amorphous HfO2 with 6.7 OH per nm², reaction HfCl4 → HfCl3* + Cl* at a full inhibitor layer of 1,2-ethanedithiol (bound by ethanedithiol + OH* → C2H5S2* + H2O; 3.3 per nm²), less one molecule per cell,, 1.19 nm² cell by rev-vdW-DF2//r²SCAN+rVV10 (remark: not checked against measurements; one patch of a glass that a learned potential made; the inhibitors move aside, over an unknown barrier) → reaction energy from the separated reactants to the adsorbed products -0.99 eV